{"compound": "CaAuAl", "space_group": "#62", "system": "neutral Al-on-Ca antisite (Al_{Ca}), cell size N_atoms = 24", "method": "HSE06", "near-Fermi-level density of states (DOS, window half-width ≈ 0.4 eV) [states/eV per atom]": 0.353}
{"compound": "Ni5Pt3Pd6Al2", "space_group": "#5", "method": "PBEsol", "remark": "doubtful", "near-Fermi-level density of states (DOS, window half-width ≈ 0.4 eV) [states/eV per atom]": 1.134, "energy of mixing ΔE_mix (reference states: Pt4Pd3Al and Ni4Pd3Al, both in space group I4/mmm) [meV atom⁻¹]": -14.86}